GaAl2 [Pnma] by r2SCAN => C11 103 GPa, C12 71.2 GPa, C13 60.6 GPa, C22 116 GPa, C23 72.1 GPa, C33 101 GPa
C7H8Cl3N4ORe [P-1] by r2SCAN+rVV10 => C11 18.4 GPa, C12 7.3 GPa, C13 9.0 GPa, C22 38.7 GPa, C23 12.8 GPa, C33 24.4 GPa
ScZr2Au3 [Cmmm] by r2SCAN => C44 31.1 GPa, C55 31.5 GPa, C66 22.9 GPa
SrMg2Ag2In [P-3m1] by r2SCAN => C11 85.5 GPa, C12 36.2 GPa, C13 27.4 GPa, C33 44.1 GPa, C44 20.2 GPa, C14 6.7 GPa